Compound  System  Functional  Remark  ¹⁷O quadrupolar coupling constant C_Q [MHz]
amorphous In-Ga-Zn oxide (In:Ga:Zn = 1:2:1)  O atom (bonded to 2 In, 1 Ga and 1 Zn; 3.92 Å from the defect) at an O vacancy holding two H (charge +2; as one H on metal and a hydroxyl; the missing O was bonded to 2 Ga and 1 Zn; nearest metals Ga at 1.7 Å, Zn at 2.1 Å, Ga at 2.9 Å, Ga at 3.1 Å and Zn at 3.3 Å)  LAK on r²SCAN geometries  such values missed their lab check; a learned potential made the glass; includes a lasting rearrangement of the glass  -1.86